DFT results

* PtCu3 (space group Pm-3m), As substituting for Cu, 1 in 24: mTASK average DOS within approximately ±0.4 eV of the Fermi level 0.297 states/eV per atom
* Sr2Ag3ZnAl4 (space group P-4m2), Pb substituting for Al (site 1 of 3), 25% Pb: GGA-PBEsol average DOS within approximately ±0.4 eV of the Fermi level 0.459 states/eV per atom
* HfRh₃ (space group Pm-3m, No. 221): r²SCAN average DOS within approximately ±0.4 eV of the Fermi level 0.849 states/eV per atom
* Mg₃ZrCu₄ (space group R-3m, No. 166), point defect Ti_{Zr}, 1-in-4 replacement: rev-vdW-DF2 average DOS within approximately ±0.4 eV of the Fermi level 0.452 states/eV per atom
* V₄C₃Si (space group P6₃/mmc, No. 194): DFT-LDA average DOS within approximately ±0.4 eV of the Fermi level 0.633 states/eV per atom
* SrCa₃Pd₄ (space group P4/mmm, No. 123): SOGGA average DOS within approximately ±0.4 eV of the Fermi level 0.392 states/eV per atom
* Mn₂IrCo₂PtAl₂ (space group P-4m2, No. 115), point defect Cu_{Ir}, 1-in-4 replacement: r²SCAN average DOS within approximately ±0.4 eV of the Fermi level 0.312 states/eV per atom, spin polarisation near the Fermi level 51.48 %, total magnetic moment per cell 38.13 Bohr magnetons, largest atomic spin magnetic moment 3.525 Bohr magnetons
* Ca6LaTe8 (space group I4/mmm), neutral La interstitial, 30-atom cell: HSEsol average DOS within approximately ±0.4 eV of the Fermi level 0.145 states/eV per atom
* Mg₂Pt₃Si (space group R-3m, No. 166), point defect Pb_{Mg}, 1-in-8 replacement: r²SCAN average DOS within approximately ±0.4 eV of the Fermi level 0.312 states/eV per atom
* La₂ScPdO₆ (space group C2/m, No. 12), point defect V_{O}[0] (3-fold site), 30-atom simulation cell: r²SCAN (remark: doubtful: the average over energy may be far from the value at the Fermi level itself, and can even change the other way) average DOS within approximately ±0.4 eV of the Fermi level 0.179 states/eV per atom
* Ir₆Cu₆Al₁₁Ga (space group Cm, No. 8), large pair separation: DFT-LDA average DOS within approximately ±0.4 eV of the Fermi level 0.102 states/eV per atom
* LaAgGa₂ (space group Cmcm, No. 63): GGA-PBEsol average DOS within approximately ±0.4 eV of the Fermi level 0.403 states/eV per atom, Voigt–Reuss–Hill shear modulus 44.04 GPa, modulus of elasticity (Hill average) 111.2 GPa, max. Γ phonon freq. (computed cell) 211.9 cm⁻¹, polycrystalline Poisson's ratio ν (Hill average) 0.263, aggregate compressional wave velocity VP 4.192 km/s
* Nb₃Mo₄ (space group R-3, No. 148), point defect W_{Nb}, 1-in-12 replacement: rMS-RPBEl average DOS within approximately ±0.4 eV of the Fermi level 0.581 states/eV per atom
* ScZr2PdCu2Al3 (space group Amm2), Cd substituting for Pd, 1 in 4: r²SCAN average DOS within approximately ±0.4 eV of the Fermi level 0.555 states/eV per atom
* CaMg₈Al₄ (space group C2/m, No. 12), point defect Oᵢ[0], 26-atom simulation cell: r²SCAN average DOS within approximately ±0.4 eV of the Fermi level 0.337 states/eV per atom
* HfRhP (space group P31m, No. 157), point defect V_{P}[0] (next to 6 Hf and 3 Rh), 27-atom simulation cell: r²SCAN average DOS within approximately ±0.4 eV of the Fermi level 0.515 states/eV per atom
* Ba₂AgAuAs₂ (space group P-6m2, No. 187), point defect V_{Ba}[0], 24-atom simulation cell: GGA-PBEsol average DOS within approximately ±0.4 eV of the Fermi level 0.382 states/eV per atom
* In₃PAs₂ (space group P-3m1, No. 164): DFT-LDA average DOS within approximately ±0.4 eV of the Fermi level 0.477 states/eV per atom
* LuAlC (space group P21/m): SG4 average DOS within approximately ±0.4 eV of the Fermi level 0.140 states/eV per atom
* In₈Te₃Se₂S₃ (space group Cm, No. 8), point defect V_{Se}[0] (site 1 of 2), 48-atom simulation cell: r²SCAN average DOS within approximately ±0.4 eV of the Fermi level 0.291 states/eV per atom
* RhPd₇ (space group Fm-3m, No. 225), point defect Bᵢ[0], 32-atom simulation cell: r²SCAN average DOS within approximately ±0.4 eV of the Fermi level 1.492 states/eV per atom
* V₅Al (space group C2/m, No. 12), point defect Ta_{V} (site 2 of 3), 1-in-20 replacement: HSE average DOS within approximately ±0.4 eV of the Fermi level 0.626 states/eV per atom
* Ag₃Cu₄ (space group R3, No. 146), point defect Au_{Cu} (site 1 of 2), 1-in-16 replacement: GGA-PBEsol average DOS within approximately ±0.4 eV of the Fermi level 0.288 states/eV per atom
* L12 Ni₃Ge, point defect In_{Ge}, 1-in-8 replacement: r²SCAN average DOS within approximately ±0.4 eV of the Fermi level 0.722 states/eV per atom